Calculated properties

BaLaNi₂As₂ (P3̄m1), Pb_As center, site fraction 1/8 by OFR2 (remark: doubtful: it includes the strain energy of another functional's geometry) => energy of substitution 2.16 eV
AgBS₂ (P2₁) by PET-OMat-S (machine-learned potential) (remark: without LO-TO splitting) => highest Γ-point phonon frequency 891 1/cm